Calculated properties

* SrZrAs$_{2}$O$_{8}$ (space group No. 12), under 4 GPa pressure: revPBE0 computed minimum direct energy gap 6.359 eV
* Ba$_{2}$LuPO$_{6}$ (space group No. 225): PBEsol Voigt-Reuss-Hill Poisson ratio ν$_{VRH}$ 0.248, aggregate compressional wave velocity V$_{P}$ 6.321 km/s, transverse wave speed c$_{T}$ in a polycrystalline solid 3.656 km/s, elastic-constant Debye temperature T$_{D}$ 521.4 K
* Ba2CuZnGa2 (space group P-6m2): rSCAN density of states N(E) averaged over approximately E$_{F}$ ± 0.2 eV 0.932 states/eV per atom
* ordered ZnSn$_{0.5}$Ge$_{0.5}$N$_{2}$ (space group No. 82), -1% strain applied along the [001] axis: mBJ computed E$_{gap}$ 1.92 eV
* RhAg$_{4}$ (space group No. 87), +2.4% strain applied along the [001] axis: r2SCAN density of states N(E) averaged over approximately E$_{F}$ ± 0.2 eV 0.417 states/eV per atom, strain energy per atom 2.024 meV/atom, applied uniaxial stress (σ > 0 for tension) 1.730 GPa
* ordered YSi$_{0.5}$Ge$_{0.5}$ (space group No. 38): revTPSS density of states N(E) averaged over approximately E$_{F}$ ± 0.4 eV 0.515 states/eV per atom
* Cd$_{3}$SSe$_{2}$ (space group No. 119): PET-OMat-S (machine-learned potential) ΔE$_{f}$ -0.63 eV/atom
* CsI$_{2}$ (space group No. 12), -2% isotropic strain within the (100) plane: LDA cell volume per atom 46.2 Å³/atom
* Zr$_{2}$RuRh (space group No. 225): MS-PBEl ΔE$_{f}$ -0.73 eV/atom
* LaMn$_{2}$O$_{6}$ (space group No. 162): r2SCAN lowest zone-center optical phonon frequency (negative if imaginary) 109.9 cm-1
* CaYbCo4Ge4 (space group Cmmm): MACE-MPA-0 (machine-learned potential) ΔE$_{f}$ -0.51 eV/atom
* Ti$_{4}$PtLi (space group No. 123): LDA density of states N(E) averaged over approximately E$_{F}$ ± 0.2 eV 0.584 states/eV per atom
* ordered In$_{0.8}$Al$_{0.2}$P$_{0.2}$As$_{0.8}$ (space group No. 44), +2% strain applied along the [100] axis: HSEsol computed E$_{gap}$ 0.93 eV
* Zr$_{3}$Pt$_{3}$Ge$_{2}$C (space group No. 119): rev-vdW-DF2 cell volume per atom 18.8 Å³/atom
* NiGe (space group P4/nmm): r²SCAN+rVV10 ΔE$_{f}$ -0.17 eV/atom
* TiAg$_{3}$ (space group No. 194), -1% isotropic strain within the (0001) plane: HSE06 computed E$_{gap}$ 0.00 eV